First-principles data

compound; system; theory; remark; result
NH2/NH-terminated β-Si3N4(0001) with 6.0 NH2 nm⁻² and 6.0 NH nm⁻²; "N atom (in C4H12NSi; bonded to 2 C and Si) of the adsorbed product of the step N-H* + SiH2(NEt2)2 → N-SiH2(NEt2)* + HNEt2, surface coverage 0.67 nm⁻²"; r²SCAN ΔSCF on r²SCAN+rVV10 geometries; "its lab check passed, but had no case like this; the product may have lower forms"; "N 1s XPS binding energy referred to the vacuum level of the surface before adsorption and calibrated to a single measured peak 402.53 eV; N 1s chemical shift referenced to the substrate's own N 1s line 2.11 eV; initial-state contribution to the N 1s core-level shift relative to the substrate peak 1.43 eV; final-state relaxation term in BE(N 1s) − BE(substrate N 1s) 0.68 eV"
α-cristobalite SiO2(101) with 4.9 single silanols per nm²; "N atom (in C6H16MoN3; bonded to C and Mo) of the adsorbed product of the step O-Mo(NtBu)2(NMe2)* → O-Mo(NtBu)(NMe2)(NH)* + Me2C=CH2 (earlier: Mo(NtBu)2(NMe2)2 binds at O-H and loses NMe2 as HNMe2), coverage 0.61 per nm²"; r²SCAN ΔSCF on r²SCAN+rVV10 geometries; "its lab check passed, but had no case like this; the product may have lower forms"; N 1s XPS binding energy referred to the vacuum level of the surface before adsorption and calibrated to a single measured peak 403.20 eV
bare TiN (100) substrate; N atom (bonded to 2 C and Si) of intact adsorbed SiH3(NiPr2), surface coverage 0.86 nm⁻²; r²SCAN ΔSCF on r²SCAN+rVV10 geometries; "its lab check passed, but had no case like this; the hole is probably overscreened in this small cell"; "N 1s core-level binding energy (CLBE, Fermi-level reference, aligned to one measured peak) 399.30 eV; N 1s chemical shift referenced to the substrate's own N 1s line 2.08 eV; final-state relaxation term in BE(N 1s) − BE(substrate N 1s) 1.35 eV"
bare RuAl (110) substrate; "N atom (in C6H18N3Si; bonded to 2 C and Si; N-C 1.44 to 1.45 Å, N-Si 1.74 Å) of reacted SiH(NMe2)3 (split into C6H18N3Si (on Ru) and H (on Ru)), surface coverage 1.00 nm⁻²"; PBEsol ΔSCF on r²SCAN+rVV10 geometries; "its lab check passed, but had no case like this; other products may be lower"; N 1s core-level binding energy (CLBE, Fermi-level reference, aligned to one measured peak) 398.32 eV
clean Ru(0001); "N atom (in C4H10NSi; bonded to 2 C and Si, and to Ru of the surface) of reacted SiH3(NEt2) (split into C4H10NSi (on Ru) and 3 × H (on Ru)), surface coverage 0.99 nm⁻²"; RPBE ΔSCF on r²SCAN+rVV10 geometries; "its lab check passed, but had no case like this; other products may be lower"; N 1s core-level binding energy (CLBE, Fermi-level reference, aligned to one measured peak) 398.56 eV
amorphous HfO2 with 6.7 OH per nm²; "N atom (bonded to H, N and C; donating an H bond to O) of intact adsorbed benzotriazole, coverage 0.84 per nm²"; PBEsol ΔSCF on r²SCAN+rVV10 geometries; "its lab check passed, but had no case like this; one small patch, and a learned potential made the glass"; N 1s XPS binding energy referred to the vacuum level of the surface before adsorption and calibrated to a single measured peak 405.74 eV
gaseous tris(dimethylamido)gallium (Ga(NMe2)3); "N atom (bonded to 2 C and Ga; one of 3 alike), in the isolated-molecule limit"; RPBE ΔSCF on r²SCAN+rVV10 geometries; its lab check passed, but lacked some of these elements; "N 1s CEBE (vs. vacuum, calibrated to one measured line) 403.48 eV; ΔBE(N 1s) vs. gas-phase NH3 (reference N bonded to 3 H) -2.04 eV"
hydroxylated m-ZrO2(-111) slab with 4.5 bridge-bonded OH per nm² of surface; "N atom (in C9H17N2Zr; bonded to 2 C and Zr, and to Zr of the surface; one of 2 alike) of the adsorbed product of the step O-H* + ZrCp(NMe2)3 → O-Zr(C5H5)(NMe2)2* + HNMe2, surface coverage 0.75 nm⁻²"; HSE06 ΔSCF on r²SCAN+rVV10 geometries; "its lab check passed, but had no case like this; the product may have lower forms"; N 1s XPS binding energy referred to the vacuum level of the surface before adsorption and calibrated to a single measured peak 402.69 eV
bare AlN (10-10) substrate; "N atom (in C2H6N; bonded to 2 C, and to Al of the surface) of reacted SiMe2(NMe2)2 (split into C4H12NSi (on Al and N) and C2H6N (on Al)), surface coverage 1.08 nm⁻²"; PBEsol ΔSCF on r²SCAN+rVV10 geometries; "its lab check passed, but had no case like this; other products may be lower"; "N 1s XPS binding energy referred to the vacuum level of the surface before adsorption and calibrated to a single measured peak 402.61 eV; N 1s chemical shift referenced to the substrate's own N 1s line 1.25 eV"
Si-terminated bare CoSi2(111) surface (outermost trilayer Si-Co-Si); N atom (bonded to 2 C and Zr) of intact adsorbed Zr(NMe2)4, surface coverage 0.91 nm⁻²; RPBE ΔSCF on r²SCAN+rVV10 geometries; "its lab check passed, but had no case like this; the hole is probably overscreened in this small cell"; N 1s core-level binding energy (CLBE, Fermi-level reference, aligned to one measured peak) 398.07 eV
bare α-Al2O3(0001); N atom (bonded to 2 H and C, and to Al of the surface) of intact adsorbed aniline, coverage 0.73 per nm²; r²SCAN ΔSCF on r²SCAN+rVV10 geometries; -; N 1s XPS binding energy referred to the vacuum level of the surface before adsorption and calibrated to a single measured peak 406.99 eV
H-terminated Si(100)-(2×1) (one H per dimer atom); "N atom (in C4H13N2Si; bonded to 2 C and Si; one of 2 alike) of the adsorbed product of the step Si-H* + SiH(NMe2)3 → Si-SiH(NMe2)2* + HNMe2, surface coverage 0.85 nm⁻²"; PBEsol ΔSCF on r²SCAN+rVV10 geometries; "its lab check passed, but had no case like this; the product may have lower forms"; N 1s XPS binding energy referred to the vacuum level of the surface before adsorption and calibrated to a single measured peak 403.02 eV
bare Mo(110); N atom (bonded to O, and to 3 Mo of the surface) of intact adsorbed NO, coverage 0.89 per nm²; RPBE ΔSCF on r²SCAN+rVV10 geometries; -; N 1s core-level binding energy (CLBE, Fermi-level reference, aligned to one measured peak) 398.12 eV
gaseous tert-butylamine (tBuNH2); N atom (bonded to 2 H and C), isolated molecule; r²SCAN ΔSCF on r²SCAN+rVV10 geometries; -; "N 1s CEBE (vs. vacuum, calibrated to one measured line) 404.53 eV; ΔBE(N 1s) vs. gas-phase NH3 (reference N bonded to 3 H) -0.99 eV; initial-state contribution to the nitrogen 1s chemical shift from nitrogen with 3 bonded hydrogen neighbours in NH3 vapour -0.08 eV; N 1s final-state shift (screening part only) vs. N bonded to 3 H in NH3(g) -0.91 eV"
Ir(111), with a quarter layer of O in fcc hollows (2×2); N atom (bonded to N, and to Ir of the surface) of intact adsorbed N2O, coverage 0.98 per nm²; PBEsol ΔSCF on r²SCAN+rVV10 geometries; at best metastable, as a reacted form is lower; N 1s core-level binding energy (CLBE, Fermi-level reference, aligned to one measured peak) 400.65 eV
gaseous (tert-butylimido)tris(dimethylamido)tantalum (Ta(NtBu)(NMe2)3); "N atom (bonded to 2 C and Ta; one of 3 alike), isolated molecule"; RPBE ΔSCF on r²SCAN+rVV10 geometries; its lab check passed, but lacked some of these elements; "N 1s CEBE (vs. vacuum, calibrated to one measured line) 403.12 eV; ΔBE(N 1s) vs. gas-phase NH3 (reference N bonded to 3 H) -2.40 eV"
SiO2/Si3N4 stack; mean line of the regular N atoms inside the amorphous Si3N4 in a stack; PBEsol ΔSCF on HSE06 geometries; one small model of the interface; N 1s binding energy relative to the valence band maximum of amorphous Si3N4, calibrated to one measured peak 396.85 eV
bare wurtzite ZnO(10-10); "N atom (in C9H24HfN3; bonded to 2 C and Hf) of the adsorbed product of the step Hf(NEtMe)4 → Hf(NEtMe)3* + NEtMe*, coverage 0.75 per nm²"; HSE06 ΔSCF on r²SCAN+rVV10 geometries; "its lab check passed, but had no case like this; the product may have lower forms"; N 1s XPS binding energy referred to the vacuum level of the surface before adsorption and calibrated to a single measured peak 402.84 eV
bare Rh(111); "N atom (in C4H12N2Si; bonded to 2 C and Si, and to Rh of the surface) of reacted SiH2(NMe2)2 (split into C4H12N2Si (on Rh) and 2 × H (on Rh)), coverage 1.01 per nm²"; PBEsol ΔSCF on r²SCAN+rVV10 geometries; "its lab check passed, but had no case like this; other products may be lower"; N 1s core-level binding energy (CLBE, Fermi-level reference, aligned to one measured peak) 399.03 eV